| crystal | space group | functional | result |
|---|---|---|---|
| HfTiMnIr | F-43m | DFT (r2SCAN) | mean Bader charge on hafnium atoms 1.54 e; mean Bader charge on titanium atoms 1.44 e; mean Bader charge on manganese atoms -0.52 e; mean Bader charge on iridium atoms -2.46 e |
| Sc6MgCo2 | Immm | DFT (r2SCAN) | mean Bader charge on scandium atoms 1.04 e; mean Bader charge on magnesium atoms -0.94 e; mean Bader charge on cobalt atoms -2.65 e |
| tetragonal Ca-Zn-Ga-Sn compound Ca₂Zn₃Ga₄Sn | No. 115 | DFT (r2SCAN) | mean Bader charge on calcium atoms 1.40 e; mean Bader charge on zinc atoms -0.29 e; mean Bader charge on gallium atoms -0.42 e; mean Bader charge on tin atoms -0.24 e |
| monoclinic BaBiO(BO₃) | No. 12 | DFT (r2SCAN) | mean Bader charge on barium atoms 1.66 e; mean Bader charge on bismuth atoms 1.78 e; mean Bader charge on boron atoms 2.39 e; mean Bader charge on oxygen atoms -1.46 e |
| orthorhombic Sr-Ir-Zn compound Sr₃Ir₂Zn₃ | No. 63 | DFT (r2SCAN) | mean Bader charge on strontium atoms 1.31 e; mean Bader charge on iridium atoms -1.63 e; mean Bader charge on zinc atoms -0.22 e |
| orthorhombic TlEuBr₃ (thallium europium bromide) | No. 63 | r2SCAN+rVV10 | mean Bader charge on thallium atoms 0.70 e; mean Bader charge on europium atoms 1.53 e; mean Bader charge on bromine atoms -0.74 e |
| hexagonal Zr-Ni compound Zr₇Ni₃ | No. 186 | DFT (r2SCAN) | mean Bader charge on zirconium atoms 0.89 e; mean Bader charge on nickel atoms -2.08 e |
| Ba2Sr5Ca6 | Pbam | DFT (r2SCAN) | mean Bader charge on barium atoms 0.79 e; mean Bader charge on strontium atoms 0.46 e; mean Bader charge on calcium atoms -0.64 e |
| orthorhombic Mg-Mn-Pd compound MgMn₄Pd₅ | No. 47 | DFT (r2SCAN) | mean Bader charge on magnesium atoms 1.58 e; mean Bader charge on manganese atoms 0.77 e; mean Bader charge on palladium atoms -0.93 e |
| triclinic Sr₅Bi₃O₁₂ (strontium bismuth oxide) | No. 2 | DFT (r2SCAN) | mean Bader charge on strontium atoms 1.62 e; mean Bader charge on bismuth atoms 2.42 e; mean Bader charge on oxygen atoms -1.28 e |
| tetragonal ThNiAl₄Si₂ (thorium nickel aluminum silicide) | No. 123 | DFT (r2SCAN) | mean Bader charge on thorium atoms 1.62 e; mean Bader charge on nickel atoms -3.95 e; mean Bader charge on aluminum atoms 1.68 e; mean Bader charge on silicon atoms -2.20 e |
| cubic Zr-Rh-Au compound Zr₆RhAu | No. 200 | DFT (r2SCAN) | mean Bader charge on zirconium atoms 0.77 e; mean Bader charge on rhodium atoms -2.31 e; mean Bader charge on gold atoms -2.33 e |
| CoP₃ skutterudite | - | DFT (r2SCAN) | mean Bader charge on cobalt atoms 0.19 e; mean Bader charge on phosphorus atoms -0.06 e |
| orthorhombic Na₂Sb(SO₄)F₃ | No. 64 | DFT (r2SCAN) | mean Bader charge on sodium atoms 0.91 e; mean Bader charge on antimony atoms 2.19 e; mean Bader charge on sulfur atoms 4.07 e; mean Bader charge on oxygen atoms -1.44 e; mean Bader charge on fluorine atoms -0.77 e |
| Re3Se4Cl | P-1 | r2SCAN+rVV10 | mean Bader charge on rhenium atoms 0.76 e; mean Bader charge on selenium atoms -0.43 e; mean Bader charge on chlorine atoms -0.56 e |
| LaPdAl4 | Pmma | DFT (r2SCAN) | mean Bader charge on lanthanum atoms 1.16 e; mean Bader charge on palladium atoms -3.63 e; mean Bader charge on aluminum atoms 0.62 e |
| ZrVMo | Imma | DFT (r2SCAN) | mean Bader charge on zirconium atoms 1.23 e; mean Bader charge on vanadium atoms 0.06 e; mean Bader charge on molybdenum atoms -1.29 e |
| C18H24MgN2O10 | P-1 | r2SCAN+rVV10 | mean Bader charge on nitrogen atoms -1.36 e; mean Bader charge on hydrogen atoms 0.30 e; mean Bader charge on magnesium atoms 1.77 e; mean Bader charge on carbon atoms 0.38 e; mean Bader charge on oxygen atoms -1.30 e |
| orthorhombic Hf-Sn compound HfSn₂ | No. 70 | DFT (r2SCAN) | mean Bader charge on hafnium atoms 1.24 e; mean Bader charge on tin atoms -0.62 e |
| monoclinic Cs₂BaCdBr₆ (cesium barium cadmium bromide) | No. 14 | r2SCAN+rVV10 | mean Bader charge on cesium atoms 0.86 e; mean Bader charge on barium atoms 1.54 e; mean Bader charge on cadmium atoms 1.12 e; mean Bader charge on bromine atoms -0.73 e |
| monoclinic Tl₃InCr₂Se₆ (thallium indium chromium selenide) | No. 12 | r2SCAN+rVV10 | mean Bader charge on thallium atoms 0.55 e; mean Bader charge on indium atoms 1.22 e; mean Bader charge on chromium atoms 1.27 e; mean Bader charge on selenium atoms -0.90 e |
| monoclinic V₄W₂Ga₃C₃ (vanadium tungsten gallium carbide) | No. 15 | DFT (r2SCAN) | mean Bader charge on vanadium atoms 1.22 e; mean Bader charge on tungsten atoms 0.90 e; mean Bader charge on gallium atoms -0.49 e; mean Bader charge on carbon atoms -1.73 e |
| tetragonal URh₂Si₂ (uranium rhodium silicide) | No. 139 | DFT (r2SCAN) | mean Bader charge on uranium atoms 1.62 e; mean Bader charge on rhodium atoms -0.97 e; mean Bader charge on silicon atoms 0.16 e |
| monoclinic Ca-Ga-Al compound Ca₂Ga₂Al | No. 12 | DFT (r2SCAN) | mean Bader charge on calcium atoms 1.33 e; mean Bader charge on gallium atoms -1.58 e; mean Bader charge on aluminum atoms 0.50 e |
| orthorhombic Ti₄CoC₂ (titanium cobalt carbide) | No. 63 | DFT (r2SCAN) | mean Bader charge on titanium atoms 1.47 e; mean Bader charge on cobalt atoms -1.86 e; mean Bader charge on carbon atoms -2.00 e |
| monoclinic Ba-Pd-Ag compound Ba₇PdAg₄ | No. 8 | DFT (r2SCAN) | mean Bader charge on barium atoms 1.06 e; mean Bader charge on palladium atoms -1.63 e; mean Bader charge on silver atoms -1.44 e |
| monoclinic Ca-Pd-Bi compound Ca₃Pd₄Bi₂ | No. 12 | DFT (r2SCAN) | mean Bader charge on calcium atoms 1.41 e; mean Bader charge on palladium atoms -0.84 e; mean Bader charge on bismuth atoms -0.44 e |
| tetragonal Sr-Mg-In compound Sr₄MgIn | No. 123 | DFT (r2SCAN) | mean Bader charge on strontium atoms 0.96 e; mean Bader charge on magnesium atoms -1.87 e; mean Bader charge on indium atoms -1.98 e |
| orthorhombic Y-Sc-Ag compound Y₄ScAg₃ | No. 47 | DFT (r2SCAN) | mean Bader charge on yttrium atoms 1.36 e; mean Bader charge on scandium atoms 0.08 e; mean Bader charge on silver atoms -1.84 e |
| tetragonal CaAgZnF₆ (calcium silver zinc fluoride) | No. 102 | DFT (r2SCAN) | mean Bader charge on silver atoms 1.28 e; mean Bader charge on calcium atoms 1.69 e; mean Bader charge on zinc atoms 1.54 e; mean Bader charge on fluorine atoms -0.75 e |
| orthorhombic Y-Al compound Y₅Al | No. 65 | DFT (r2SCAN) | mean Bader charge on yttrium atoms 0.54 e; mean Bader charge on aluminum atoms -2.26 e |
| trigonal PrAl₃Br₁₂ (praseodymium aluminum bromide) | No. 152 | r2SCAN+rVV10 | mean Bader charge on praseodymium atoms 2.05 e; mean Bader charge on aluminum atoms 2.36 e; mean Bader charge on bromine atoms -0.76 e |